Simulation summary

crystal; space group; experiment; functional; E_f [eV/atom]
hexagonal GaTe; P63/mmc; GaTe (C2/m): formation enthalpy -78.8 kJ/mol (298 K, calorimetry); PBE+D3(BJ); -0.30
CuNiSe2S2; P2/m; -; SevenNet-l3i5 (machine-learned potential); -0.15